First-principles data

compound & system & functional & normal stress (at 18% strain) [GPa] & normal stress (at 21% strain) [GPa] & normal stress (at 22.5% strain) [GPa] \\
\hline
substitutional Mn at the Σ5(210)[001] symmetric tilt grain boundary in fcc Cu & one Mn per 0.14 nm² of grain boundary, 0 K tensile test along the boundary normal without Poisson contraction, 30-site bicrystal, smallest width 3.6 Å, boundary separation 12 Å, strain referenced to the pristine bicrystal length, tensile positive & RPBE & 14.3 & 15.0 & 15.0 \\